| Crystal | Symmetry | System | Method | Remark | Formation energy E_f [eV] |
|---|---|---|---|---|---|
| Zr10Al6O (zirconium aluminum oxide) | P-31m | Al_i[0], 34-atom cell, chemical potentials of the pure elements | r²SCAN | doubtful: it includes the strain energy of another functional's geometry | 1.41 |
| W4Se7Te | Pm | V_Se[0] (site 4 of 7), 24-atom cell, chemical potentials of the pure elements | PBE+D3(BJ) | - | 3.32 |
| rutile tin dioxide | - | V_O[0], 24-atom host supercell, Sn-rich regime | PBEsol+D3(BJ) | doubtful: it includes the strain energy of another functional's geometry | 1.45 |
| AlB2-type MnB2 | P6/mmm | neutral B vacancy, 24-atom cell, Mn-rich | r²SCAN | - | 0.89 |
| Zr2Ti2CN3 | R3m | Zr_Ti[0] (next to 3 C and 3 N), 32-atom cell, chemical potentials of the pure elements | LDA | doubtful: it includes the strain energy of another functional's geometry | -0.26 |
| Cu3Sn | P63/mmc | neutral Sn vacancy, 24-atom cell, Cu-rich | BLYP | doubtful: it includes the strain energy of another functional's geometry | 0.32 |
| Hf2Zr2NbN5 (hafnium zirconium niobium nitride) | R3m | V_N[0] (next to 3 Hf and 3 Nb), 40-atom cell, chemical potentials of the pure elements | r²SCAN | - | 2.38 |
| MgCdHgSe3 | P3m1 | neutral Hg-on-Mg antisite, 24-atom cell, from the pure elements | revPBE | doubtful: it includes the strain energy of another functional's geometry | 2.43 |
| RhNiAs (rhodium nickel arsenide) | P4/nmm | As_Rh[0], 24-atom cell, chemical potentials of the pure elements | LAK | doubtful: it includes the strain energy of another functional's geometry | 4.10 |
| rhombohedral BiAlO3 | R3c | V_Bi[0], 40-atom cell, chemical potentials of the pure elements | LDA | doubtful: it includes the strain energy of another functional's geometry | 6.04 |
| Y2TaNbO8 | C2 | neutral O interstitial, 24-atom cell, from the pure elements | GGA-PBEsol | doubtful: it includes the strain energy of another functional's geometry | 1.16 |
| In2GaAs3 | I-4m2 | neutral As-on-Ga antisite, 30-atom cell, from the pure elements | r²SCAN | doubtful: it includes the strain energy of another functional's geometry | 2.08 |